Compound	Symmetry	Case	Theory	Remark	Result	experiment
RuIr3	P63/mmc	Mn substituting for Ru, 1 in 6	DFT-HSE06	-	average DOS within approximately ±0.4 eV of the Fermi level 0.786 states/eV per atom; electron spin polarization in an energy window around EF -4.79 %; M_tot per cell 1.549 μB; maximum site-projected spin moment 4.132 μB	-
Rb2Sb2Al2O7	P-3m1, No. 164	-	DFT-HSE06	-	theoretical band-gap energy 4.63 eV	-
CsH2PO4	Fdd2, No. 43	-	DFT-r2SCAN	-	E_form -2.00 eV/atom	CsH2PO4 (P21/m): formation enthalpy -374 kcal/mol, or -2.027 eV/atom (298 K)
RuTa5	C2/m, No. 12	(100) surface, d_slab = 9.7 Å	SCAN+rVV10	doubtful: it includes the strain energy of another functional's geometry	surface energy per unit area 3.52 J/m²	-